Calculations on the I4/mmm indium(101)/P-6m2 tantalum nitride (11-20) interface with r²SCAN+rVV10 yield an ideal work of separation (W_sep) of 2.30 J/m2, a shortest film–substrate distance of 2.27 Å and a contact potential difference V_CPD of -0.715 eV.
With r²SCAN+rVV10 with HSE06 band edges, we obtain for Pm-3n Nb3Te(100) on Fd-3m Ca2Ta2O7(100), fit 2 (remark: this method failed a lab check: a barrier's change between two metals on one substrate) an n-type Schottky barrier height of 1.42 eV and a p-type Schottky barrier height of 2.29 eV.
With r²SCAN+rVV10, we obtain for the Fm-3m aluminum(111)/I-42d copper indium telluride (110) interface a shortest film–substrate distance of 2.47 Å and an interface dipole of -0.349 eV.
Calculations on the P4/mmm MnIr(112)/P2/c Lu2WO6(001) interface with r²SCAN+rVV10 yield a shortest film–substrate distance of 1.82 Å and an interface dipole of -0.951 eV.
Calculations on Zr4MoZn3 in P4/mmm with DFT-r2SCAN yield a volume per atom of 18.5 A^3/atom.
With r²SCAN+rVV10, we obtain for the Pnma SrCaGe(001)/P42/mnm tin dioxide (100) interface an ideal work of separation (W_sep) of 2.43 J/m2, a shortest film–substrate distance of 1.99 Å and an interface dipole of -3.28 eV.
Calculations on a Pm-3m ruthenium aluminide (110) contact to P-3m1 SrMg2As2(10-11) with r²SCAN+rVV10 with HSE06 band edges (remark: this method failed a lab check: a barrier's change between two metals on one substrate) yield an n-type Schottky barrier height of 0.535 eV and a p-type Schottky barrier height of 1.32 eV.
With r²SCAN+rVV10 with HSE06 band edges, we obtain for C2/m gallium oxide (100) with an I41/amd lutetium phosphate (110) overlayer a VBM of the film relative to the substrate of -1.00 eV and a CBM of the film relative to the substrate of 3.12 eV.
Calculations on I4/mcm Hf2Si(001) on Fm-3m Au(100) with r²SCAN+rVV10 yield an ideal work of separation (W_sep) of 4.47 J/m2, a shortest film–substrate distance of 2.80 Å and a contact potential difference V_CPD of -0.813 eV.
Calculations on C2/m yttrium disilicate (110) with a P-1 CaGe2O5(10-1) overlayer with r²SCAN+rVV10 with HSE06 band edges yield a VBM of the film relative to the substrate of 1.35 eV and a CBM of the film relative to the substrate of -0.598 eV.
With r²SCAN+rVV10, we obtain for Fm-3m Pt(110) on Fm-3m PtIn2(110), fit 2 an ideal work of separation (W_sep) of 3.28 J/m2, a shortest film–substrate distance of 2.60 Å and a contact potential difference V_CPD of 0.974 eV.
Calculations on the P63mc aluminum nitride (10-10)/Pn-3m silver oxide (100) interface with r²SCAN+rVV10 yield a shortest film–substrate distance of 1.80 Å and an interface dipole of 1.07 eV.
With r²SCAN+rVV10, we obtain for the Pm-3m YMg(100)/P4/nmm AgLaOS(001) interface, coincidence cell 2 (remark: this method failed a lab check: work of separation) an ideal work of separation (W_sep) of 2.67 J/m2.
With r²SCAN+rVV10, we obtain for WSe2 on HgI2 an interlayer binding energy per unit area of 11.4 meV/Å^2, an interlayer distance of 3.62 Å and an interface dipole of -0.0351 eV.
Calculations on the P4/mcc tantalum tetratelluride (100)/Fm-3m copper(110) interface, coincidence cell 3 with r²SCAN+rVV10 yield an ideal work of separation (W_sep) of 1.38 J/m2, a shortest film–substrate distance of 2.56 Å and a contact potential difference V_CPD of 0.353 eV.
Calculations on I4/mmm barium peroxide (001) with a Cmc21 potassium triselenide (010) overlayer with r²SCAN+rVV10 with HSE06 band edges yield a VBM of the film relative to the substrate of 1.10 eV and a CBM of the film relative to the substrate of -1.27 eV.
Calculations on the P21/m molybdenum ditelluride (001)/I41/amd lutetium orthovanadate (100) interface with r²SCAN+rVV10 yield a shortest film–substrate distance of 3.27 Å and an interface dipole of -0.427 eV.
Calculations on a Fm-3m aluminum(111) contact to P-3m1 BaMg2Sb2(0001) with r²SCAN+rVV10 with HSE06 band edges (remark: this method failed a lab check: a barrier's change between two metals on one substrate) yield an n-type Schottky barrier height of 0.332 eV and a p-type Schottky barrier height of 0.834 eV.
With r²SCAN+rVV10, we obtain for the P4/nmm praseodymium oxyiodide (001)/F-43m gallium arsenide (110) interface, coincidence cell 2 an ideal work of separation (W_sep) of 0.171 J/m2, a shortest film–substrate distance of 3.74 Å and an interface dipole of -0.0864 eV.
With r²SCAN+rVV10 with HSE06 band edges, we obtain for a R32 trinickel diselenide (01-12) contact to R-3m boron(11-20) (remark: this method failed a lab check: a barrier's change between two metals on one substrate) an n-type Schottky barrier height of 2.13 eV and a p-type Schottky barrier height of -0.0800 eV.
Calculations on a P-3m1 Co2AlSi2(0001) contact to Fd-3m carbon(111) with r²SCAN+rVV10 with HSE06 band edges (remark: this method failed a lab check: a barrier's change between two metals on one substrate) yield an n-type Schottky barrier height of 4.05 eV and a p-type Schottky barrier height of 1.25 eV.
Calculations on the P63/mmc scandium monotelluride (10-10)/Fm-3m rhodium(110) interface with r²SCAN+rVV10 yield an ideal work of separation (W_sep) of 2.70 J/m2, a shortest film–substrate distance of 2.47 Å and a contact potential difference V_CPD of -0.918 eV.
Calculations on Pmc21 ScAlN2(100) [wurtzite (11-20)] with a P63mc aluminum nitride (10-10) overlayer with r²SCAN+rVV10 with HSE06 band edges yield a VBM of the film relative to the substrate of -2.15 eV and a CBM of the film relative to the substrate of -0.715 eV.
Calculations on Fm-3m NbN(100) on P212121 KAs(001) with r²SCAN+rVV10 yield a shortest film–substrate distance of 2.69 Å and an interface dipole of 1.83 eV.
Calculations on Pnma Ir2Si(100) on Pnnm In4Se3(100) with r²SCAN+rVV10 (remark: this method failed a lab check: work of separation) yield an ideal work of separation (W_sep) of 2.59 J/m2.
With r²SCAN+rVV10, we obtain for the P41212 silica(101)/P63/mmc tungsten diselenide (0001) interface an ideal work of separation (W_sep) of 0.344 J/m2, a shortest film–substrate distance of 2.66 Å and an interface dipole of 2.05 eV.
Calculations on R-3m copper aluminum oxide (11-20) with a F-43m cadmium telluride (100) overlayer, coincidence cell 2 with r²SCAN+rVV10 with HSE06 band edges yield a VBM of the film relative to the substrate of 0.342 eV and a CBM of the film relative to the substrate of -1.86 eV.
With r²SCAN+rVV10, we obtain for the Fm-3m zirconium nitride (100)/F-43m boron arsenide (110) interface a shortest film–substrate distance of 2.49 Å and an interface dipole of -3.15 eV.
Calculations on Fm-3m strontium selenide (100) with an I4/mmm barium orthostannate (001) overlayer with r²SCAN+rVV10 with HSE06 band edges yield a VBM of the film relative to the substrate of -0.782 eV and a CBM of the film relative to the substrate of 0.700 eV.
With r²SCAN+rVV10 with HSE06 band edges, we obtain for monolayer W0.25Mo0.75Te2 stacked on monolayer tin disulfide (remark: unreliable, as it has next to no gap; this method failed a lab check: barrier for holes) a VBM of the bottom layer relative to the top layer of -2.30 eV.
With r²SCAN+rVV10, we obtain for Fm-3m Co(100) on P-3m1 SrMg2Bi2(0001), fit 3 a shortest film–substrate distance of 2.54 Å and an interface dipole of 1.31 eV.
Calculations on Co on Ge(001) with r²SCAN with HSE06 band edges yield an n-type Schottky barrier height of 0.526 eV and a p-type Schottky barrier height of 0.127 eV. Experimentally, Co on Ge has a Schottky barrier for electrons of 0.5 eV (300 K, n-type; average where reported values spread).